Simulation summary

RuAl (ruthenium monoaluminide) (space group Pm$\bar{3}$m, no. 221), randomly distributed substitutional Pt on Ru sites, defect-to-lattice-site ratio 2.8:100, corresponding to 6% of the ruthenium positions | DFT (PBEsol) | root-mean-square displacement of atoms from their ideal lattice positions 0.03 Å | largest principal strain against the perfect crystal at equal volume, in any cell, uncertain by up to 2 points 0.1 %